PuIn2 [Fd-3m, no. 227] / rMS-RPBEl (remark: doubtful: the average over energy may be far from the value at the Fermi level itself, and can even change the other way) / density of states within about 0.2 eV of the Fermi energy 2.558 states/eV per atom
Hf2ZrSiO8 [P-42m] / HSE06 hybrid DFT / calculated min. direct gap 5.699 eV / optical transition energy (median) 11.37 eV
BaPdS2 [Cmcm, no. 63], biaxial ε∥ = -1%, (001) plane / SevenNet-0 (machine-learned potential) / E_strained − E_unstrained 1.201 meV per atom / mean in-plane normal stress in the tension-positive convention -0.763 GPa
PdSe2F2 [P-1, no. 2] / HSE06 hybrid DFT / calculated min. direct gap 0.977 eV
GdY3Cu2O8 [Amm2, no. 38] / DFT (PBEsol) / a-axis length 5.416 Å / cell parameter along the b axis 5.417 Å / lattice constant c 11.62 Å / mass per unit volume 6.616 g/cc / mean distance to the closest neighbouring atom 2.095 Å / distance from oxygen to the closest atom in its first coordination shell 1.915 Å
YIr2In [P6_3/mmc, no. 194], uniaxial strain ε = +4.5% along [1-100] / DFT-LDA (remark: doubtful: the average over energy may be far from the value at the Fermi level itself, and can even change the other way) / density of states within about 0.2 eV of the Fermi energy 1.094 states/eV per atom
Mn2Ga2Si [P-3m1], -3% biaxial strain in the (0001) plane, other dimensions held / DFT (PBEsol) / net spin moment 0.63 μB per atom
AgCuS [Ima2] / rev-vdW-DF2 / enthalpy of formation -0.12 eV/atom
RbCuZnS2 [Cmme, no. 67] / AM05 / volume per atom 23.2 Å^3/atom
MgC2 [P4_2/mnm, no. 136], biaxial ε∥ = +1.6%, (001) plane / DD-RSH-CAM / energy at which optical absorption first reaches 10 per micrometre 6.501 eV / reflectance at 589 nm 10.44 % / refractive index n (λ = 589 nm) 1.955 / 589 nm extinction coefficient 0.000 / refractive index n (λ = 193 nm) 2.765 / 193 nm extinction coefficient 0.141
Ca3CuN2O [P4/mmm, no. 123], uniaxial strain ε = +2% along [001] / SevenNet-l3i5 (machine-learned potential) / E_strained − E_unstrained 2.492 meV per atom / axial stress under uniaxial loading (tensile positive) 2.496 GPa
Mg2LaTaO6 [R-3, no. 148], at a pressure of 2.5 GPa / r2SCAN meta-GGA / calculated electronic band gap 4.85 eV
TiMo3 [Immm] / HSE06 hybrid DFT / volume per atom 15.4 Å^3/atom
Y4AsSb2Se [Imma, no. 74], Imma atomic arrangement with 46% mixed pairs / r2SCAN meta-GGA / volume per atom 27.0 Å^3/atom
Co2NiCu3 [P3m1, no. 156] / TPSS / calculated electronic band gap 0.00 eV
OsF6 [P-31m, no. 162] / DFT-LDA / calculated electronic band gap 0.00 eV
IrCo2Pt2 [P4/n, no. 85] / MACE-MPA-0 (machine-learned potential) / Voigt–Reuss–Hill shear modulus 110.8 GPa / Young's modulus (Voigt–Reuss–Hill average) 290.7 GPa / elastic constant C11 401.5 GPa / elastic constant C12 183.8 GPa / elastic constant C13 201.7 GPa / elastic constant C33 338.2 GPa
HfZrMo4O16 [Pm, no. 6] / DFT (PBEsol) / volume per atom 17.9 Å^3/atom
HfTi3C2N2 [Pmmm, no. 47] / r2SCAN meta-GGA / density of states within about 0.2 eV of the Fermi energy 0.275 states/eV per atom
Cu3Sn4 [P-3m1, no. 164] / DFT (PBEsol) / calculated electronic band gap 0.00 eV
LaNa2BiS4 [P-1] / HSE06 hybrid DFT / calculated min. direct gap 3.401 eV
ScAlSi2 [P-3m1] / r2SCAN meta-GGA / enthalpy of formation -0.37 eV/atom
Pd8Sn3Pb [Pm, no. 6] / DFT (PBEsol) / volume per atom 16.7 Å^3/atom
LuCu2Al3 [P6/mmm, no. 191] / DFT (PBEsol) / mass per unit volume 6.701 g/cc / mean distance to the closest neighbouring atom 2.591 Å / a-axis length 5.238 Å / lattice constant c 3.994 Å / mean Lu-site bond distance (CN = 18) 3.204 Å
In2TeS4 [C2/m, no. 12] / PET-OMat-S+D3(BJ) (machine-learned potential) / Voigt–Reuss–Hill shear modulus 10.38 GPa / Young's modulus (Voigt–Reuss–Hill average) 26.28 GPa / Voigt-Reuss-Hill Poisson ratio ν_VRH 0.266
Pb5STe4 [R-3m], +2.25% biaxial strain in the (11-20) plane / HSE06 hybrid DFT / calculated electronic band gap 0.93 eV
Zr2TiSe3Te3 [P3m1, no. 156], at a pressure of 3 GPa / r2SCAN+D3(BJ) / a-axis length 3.740 Å / lattice constant c 18.51 Å / mass per unit volume 6.294 g/cc / mean distance to the closest neighbouring atom 2.714 Å / distance from zirconium to the closest atom in its first coordination shell 2.651 Å / longest center-to-vertex distance in the Zr coordination polyhedron 2.871 Å
Sc5Ag4Zn [P4/mmm, no. 123], uniaxial strain ε = -3% along [110] / PET-OMAD-S (machine-learned potential) / volume per atom 18.9 Å^3/atom
NaGaSTe [Ima2, no. 46], at a pressure of 4.5 GPa / HSE06 hybrid DFT / mass per unit volume 4.731 g/cc / mean distance to the closest neighbouring atom 2.551 Å / mean Na-site bond distance (CN = 4) 3.078 Å
CuZrP2 [P4/nmm, no. 129] / MN12-SX / calculated electronic band gap 0.00 eV
C7H9NO2Se [P1], +2.4% uniaxial strain along [001] / PET-OMAD-S+D3(BJ) (machine-learned potential) / volume per atom 9.6 Å^3/atom
Ga2STe2 [Imm2, no. 44] / OFR2 / volume per atom 28.1 Å^3/atom